Q: What does r²SCAN+rVV10 give for Ca2Pd8B2H [Cmmm]?
A: The largest principal value of the plasma frequency tensor is 5.05 eV and the largest minus smallest principal plasma frequency is 1.50 eV.

Q: What does r²SCAN+rVV10 give for intermetallic LuIrSn [P-62m]?
A: The largest principal value of the plasma frequency tensor is 5.02 eV and the largest minus smallest principal plasma frequency is 1.99 eV.

Task: estimate the r²SCAN+rVV10 result for CsIn2As2 (cesium indium arsenide) [I4/mmm].
Answer: largest principal value of the plasma frequency tensor 4.54 eV and largest minus smallest principal plasma frequency 3.79 eV

Q: What does r²SCAN+rVV10 give for MoPoTe2 [Pmm2]?
A: The largest principal value of the plasma frequency tensor is 5.74 eV and the mean in-plane plasma energy ħω_p is 5.24 eV.

Task: estimate the r²SCAN+rVV10 result for La2Os2I [P63/mmc].
Answer: largest principal value of the plasma frequency tensor 2.50 eV and largest minus smallest principal plasma frequency 1.15 eV

Q: What does r²SCAN+rVV10 give for Ca2PdH4 (calcium palladium hydride) [I4/mmm]?
A: The largest principal value of the plasma frequency tensor is 4.03 eV and the largest minus smallest principal plasma frequency is 2.35 eV.

Q: What does r²SCAN+rVV10 give for intermetallic CdGa6Al [Pm]?
A: The largest principal value of the plasma frequency tensor is 6.52 eV and the largest minus smallest principal plasma frequency is 3.85 eV.

Q: What does r²SCAN+rVV10 give for Sr2Hg2Te (strontium mercury telluride) [R-3m]?
A: The largest principal value of the plasma frequency tensor is 2.99 eV and the largest minus smallest principal plasma frequency is 0.02 eV.

Task: estimate the r²SCAN+rVV10 result for Ca4Tl3H2 (calcium thallium hydride) [I4/mmm].
Answer: largest principal value of the plasma frequency tensor 5.90 eV and largest minus smallest principal plasma frequency 4.47 eV

Task: estimate the r²SCAN+rVV10 result for TaS2 [C2/m].
Answer: largest principal value of the plasma frequency tensor 3.22 eV and largest minus smallest principal plasma frequency 2.38 eV

Q: What does r²SCAN+rVV10 give for intermetallic Ir2PtBe4 [I4/mmm]?
A: The largest principal value of the plasma frequency tensor is 7.28 eV and the largest minus smallest principal plasma frequency is 4.16 eV.

Task: estimate the r²SCAN+rVV10 result for NiS [P4/nmm].
Answer: largest principal value of the plasma frequency tensor 5.84 eV and largest minus smallest principal plasma frequency 3.88 eV